DFT results

Compound & System & Method & Remark & Formation energy at the electrode's Fermi level (against hcp Mg and hcp Hf) [eV] \\
\hline
Mg_Hf in the TiN(001)/m-HfO$_2$(010)/TiN(001) stack & interface 1, m-HfO$_2$ side, 3.2 Å from the electrode's surface plane, site bonded to 7 O, 9.4×10¹³ /cm² & DFT (r2SCAN) & one site in one model; not checked against measurements & 1.08 \\